DFT results

## the reaction Ni(CH2CHCH2)(Cp)* → Ni(cyclo[CCHCHCHCH])(CH2CHCH2)* + H* on Ni/Si-terminated NiSi(111) precovered with 7.8 Ni per nm², 1.16 nm² cell
harmonic transition-state theory on r2SCAN+rVV10//rev-vdW-DF2 results
remark: the same calculation in rev-vdW-DF2 missed its lab check on clean surfaces' barriers; an adsorbed state may be short-lived; may be too fast, as any rise to the separated fragments isn't counted
log10 of the forward rate constant in s⁻¹ (200 °C): 5.9
log10 of the forward rate constant in s⁻¹ (300 °C): 7.1
log10 of the forward rate constant in s⁻¹ (400 °C): 8.0

## surface reaction HCHO_ads → CH2_ads + O_ads on Mo(110) with 1.8 × 10¹⁴ cm⁻² of preadsorbed CH2CHCHCH2, 1.12 nm² of surface per periodic cell
harmonic transition-state theory on rev-vdW-DF2 results
remark: this method missed its lab check on clean surfaces' barriers; the layer has a lower arrangement that the search missed
log10 of the forward rate constant in s⁻¹ (200 °C): 8.9
log10 of the forward rate constant in s⁻¹ (300 °C): 9.7
log10 of the forward rate constant in s⁻¹ (400 °C): 10.2
log10 of the backward rate constant in s⁻¹ (300 °C, per site at unit coverages): -5.4

## reaction Si2H6* + F* → SiH3SiH2* + HF* on Ru(0001) precovered with 11.8 F per nm², 1.02 nm² of surface per periodic cell
harmonic transition-state theory on optB88-vdW//rev-vdW-DF2 results
remark: the same calculation in rev-vdW-DF2 missed its lab check on clean surfaces' barriers; it may split as it lands; only an estimate, as no saddle converged
log10 of the forward rate constant in s⁻¹ (200 °C, per site at unit coverages): 4.5
log10 of the forward rate constant in s⁻¹ (300 °C, per site at unit coverages): 6.0
log10 of the forward rate constant in s⁻¹ (400 °C, per site at unit coverages): 7.1

## surface reaction N2O_ads → NO_ads + N_ads on Ir(111) with 7.8 × 10¹⁴ cm⁻² of preadsorbed CO, 1.03 nm² of surface per periodic cell
harmonic transition-state theory on optB88-vdW//rev-vdW-DF2 results
remark: the same calculation in rev-vdW-DF2 missed its lab check on clean surfaces' barriers; the layer rearranges into a higher form than its reference, and a lower one may exist; the barrier may be too high, as the path starts above the reactants' lowest state
log10 of the forward rate constant in s⁻¹ (200 °C): 6.9
log10 of the forward rate constant in s⁻¹ (300 °C): 8.1
log10 of the forward rate constant in s⁻¹ (400 °C): 8.8

## reaction Rh(acac)* + O* → Rh(CH3C(O)CHC(CH2)O)* + OH* on Rh(100), acac: acetylacetonate
harmonic transition-state theory on r2SCAN+rVV10//rev-vdW-DF2 results
remark: the same calculation in rev-vdW-DF2 missed its lab check on barriers
log10 of the forward rate constant in s⁻¹ (200 °C, per site at unit coverages): 1.2
log10 of the forward rate constant in s⁻¹ (300 °C, per site at unit coverages): 3.2
log10 of the forward rate constant in s⁻¹ (400 °C, per site at unit coverages): 4.7
log10 of the backward rate constant in s⁻¹ (300 °C, per site at unit coverages): 0.1

## Al(N(CH3)2)(Me-amd)(ads) → Al(N(CH3)2)(ads) + Me-amd(ads) on RuAl(110) (Al/Ru termination), Me-amd: N,N'-dimethylacetamidinate
harmonic transition-state theory on rev-vdW-DF2 results
remark: this method missed its lab check on barriers
log10 of the forward rate constant in s⁻¹ (200 °C): 6.1
log10 of the forward rate constant in s⁻¹ (300 °C): 7.2
log10 of the forward rate constant in s⁻¹ (400 °C): 8.0
log10 of the backward rate constant in s⁻¹ (300 °C, per site at unit coverages): 9.8

## cyclo[CH(SiH)CHCHCHCH]* -> (Cp)* + SiH* on Co/Si-terminated CoSi2(110)
harmonic transition-state theory on r2SCAN+rVV10//rev-vdW-DF2 results
remark: the same calculation in rev-vdW-DF2 missed its lab check on barriers
log10 of the forward rate constant in s⁻¹ (200 °C): 6.7
log10 of the forward rate constant in s⁻¹ (300 °C): 8.1
log10 of the forward rate constant in s⁻¹ (400 °C): 9.0
log10 of the backward rate constant in s⁻¹ (300 °C, per site at unit coverages): 2.9

## reaction Ni(iPr-dad)2* → Ni(CH3CH(CH3)NCHCHNC(CH3)CH3)(iPr-dad)* + H* on Al/Ni-terminated NiAl(110) precovered with 1.8 CH3CH(CH2)CH3 per nm², 1.64 nm² cell, iPr-dad: 1,4-diisopropyl-1,4-diazabutadiene
harmonic transition-state theory on optB88-vdW//rev-vdW-DF2 results
remark: the same calculation in rev-vdW-DF2 missed its lab check on clean surfaces' barriers; may be too fast, as any rise to the separated fragments isn't counted
log10 of the forward rate constant in s⁻¹ (200 °C): 6.1
log10 of the forward rate constant in s⁻¹ (300 °C): 7.3
log10 of the forward rate constant in s⁻¹ (400 °C): 8.1